{"formula": "diamond cubic silicon", "sg": "Fd-3m", "case": "substitutional Ni dopant (Ni_Si)", "xc": "HSE06", "remark": "a further charge may be stable; this method missed its lab check", "highest thermodynamically stable charge state [e]": 0.00, "lower limit of the stable charge states [e]": -1}
{"formula": "hexagonal lanthanum oxide", "case": "Pd interstitial (Pd_i)", "xc": "HSE06", "remark": "a further charge may be stable; a lower state may be missing; this method missed its lab check", "highest thermodynamically stable charge state [e]": 4, "lower limit of the stable charge states [e]": 0.00}
{"formula": "wurtzite cadmium selenide", "sg": "P6_3mc", "case": "In at the Cd position (In_Cd)", "xc": "DD-RSH-CAM", "remark": "this method missed its lab check", "highest thermodynamically stable charge state [e]": 1, "lower limit of the stable charge states [e]": 0.00}
{"formula": "zinc blende gallium phosphide", "sg": "F-43m", "case": "Ge at the P position (Ge_P)", "xc": "DD-RSH-CAM", "remark": "this method missed its lab check", "highest thermodynamically stable charge state [e]": 1, "lower limit of the stable charge states [e]": -1}
{"formula": "diamond (carbon)", "case": "Cr interstitial (Cr_i)", "xc": "HSE06", "remark": "a lower state may be missing; this method missed its lab check", "highest thermodynamically stable charge state [e]": 2, "lower limit of the stable charge states [e]": -1}
{"formula": "ordered PbZr0.5Ti0.5O3", "sg": "R3m", "case": "S at the O position (S_O), Wyckoff position 9b, coordinated by 1 Ti and 1 Zr at 2.05 Å on average", "xc": "HSE06", "remark": "a further charge may be stable", "highest thermodynamically stable charge state [e]": 6, "lower limit of the stable charge states [e]": 0.00}
{"formula": "B3 aluminum arsenide", "case": "O at the As position (O_As)", "xc": "DD-RSH-CAM", "remark": "this method missed its lab check", "highest thermodynamically stable charge state [e]": 1, "lower limit of the stable charge states [e]": -1}
{"formula": "bixbyite indium oxide", "case": "Pd interstitial (Pd_i)", "xc": "r2SCAN with HSE06 band edges", "remark": "a further charge may be stable; a lower state may be missing", "highest thermodynamically stable charge state [e]": 4, "lower limit of the stable charge states [e]": 0.00}
{"formula": "h-boron nitride", "sg": "P6_3/mmc", "case": "Ti at the B position (Ti_B)", "xc": "r2SCAN+rVV10 with HSE06 band edges", "remark": "this method missed its lab check", "highest thermodynamically stable charge state [e]": 1, "lower limit of the stable charge states [e]": -1}
{"formula": "CuAu-ordered GaAlAs2", "sg": "P-4m2", "case": "interstitial C, an ordered alloy", "xc": "HSE06", "remark": "a lower state may be missing; this method missed its lab check", "highest thermodynamically stable charge state [e]": 1, "lower limit of the stable charge states [e]": -2}
{"formula": "rutile magnesium fluoride", "case": "Si at the F position (Si_F)", "xc": "HSE06", "remark": "a further charge may be stable", "highest thermodynamically stable charge state [e]": 3}
{"formula": "2H-molybdenum disulfide", "case": "Sc at the Mo position (Sc_Mo)", "xc": "HSE06", "remark": "not checked against measurements", "highest thermodynamically stable charge state [e]": 0.00, "lower limit of the stable charge states [e]": -2}
{"formula": "tungstenite (tungsten disulfide)", "sg": "P6_3/mmc", "case": "C at the S position (C_S)", "xc": "r2SCAN+rVV10 with HSE06 band edges", "remark": "a further charge may be stable", "highest thermodynamically stable charge state [e]": 0.00, "lower limit of the stable charge states [e]": -1}
{"formula": "alpha-alumina", "case": "F interstitial (F_i)", "xc": "DD-RSH-CAM", "remark": "a lower state may be missing; the carriers may be the host's own; a charge may not be stable; this method missed its lab check", "highest thermodynamically stable charge state [e]": 3}
{"formula": "α-tin monoxide", "case": "Gd at the Sn position (Gd_Sn)", "xc": "r2SCAN+rVV10 with HSE06 band edges", "remark": "a further charge may be stable; this method missed its lab check", "highest thermodynamically stable charge state [e]": 1, "lower limit of the stable charge states [e]": 0.00}
{"formula": "zirconia", "sg": "Pca2_1", "case": "Pd interstitial (Pd_i)", "xc": "HSE06", "remark": "a further charge may be stable; a lower state may be missing; this method missed its lab check", "highest thermodynamically stable charge state [e]": 4, "lower limit of the stable charge states [e]": 0.00}
{"formula": "zinc blende indium phosphide", "sg": "F-43m", "case": "Ta at the In position (Ta_In)", "xc": "HSE06", "highest thermodynamically stable charge state [e]": 2, "lower limit of the stable charge states [e]": 0.00}
{"formula": "GeSi3", "sg": "P-4m2", "case": "Nb on Si's site, an ordered alloy, on the 2g site with 2 Si + 2 Ge neighbours at a mean 2.38 Å", "xc": "r2SCAN with HSE06 band edges", "remark": "this method missed its lab check", "highest thermodynamically stable charge state [e]": 1, "lower limit of the stable charge states [e]": -1}
{"formula": "B-Nb2O5", "sg": "C2/c", "case": "interstitial C", "xc": "r2SCAN with HSE06 band edges", "remark": "a further charge may be stable; a lower state may be missing", "highest thermodynamically stable charge state [e]": 4, "lower limit of the stable charge states [e]": 0.00}
{"formula": "zincite (zinc oxide)", "case": "Br at the O position (Br_O)", "xc": "r2SCAN with HSE06 band edges", "remark": "a further charge may be stable; this method missed its lab check", "highest thermodynamically stable charge state [e]": 1, "lower limit of the stable charge states [e]": 0.00}
{"formula": "4H-SiC", "sg": "P63mc", "case": "interstitial Ag", "xc": "HSE06", "remark": "a lower state may be missing; this method missed its lab check", "highest thermodynamically stable charge state [e]": 2, "lower limit of the stable charge states [e]": 0.00}
{"formula": "anatase titanium dioxide", "sg": "I4_1/amd", "case": "Ag at the Ti position (Ag_Ti)", "xc": "DD-RSH-CAM", "highest thermodynamically stable charge state [e]": 3, "lower limit of the stable charge states [e]": -3}
{"formula": "alpha-aluminum fluoride", "case": "Ta interstitial (Ta_i)", "xc": "HSE06", "remark": "a lower state may be missing; this method missed its lab check", "highest thermodynamically stable charge state [e]": 5, "lower limit of the stable charge states [e]": -2}
{"formula": "α-germanium", "case": "substitutional Pd dopant (Pd_Ge)", "xc": "r2SCAN with HSE06 band edges", "remark": "a further charge may be stable; this method missed its lab check", "highest thermodynamically stable charge state [e]": 0.00}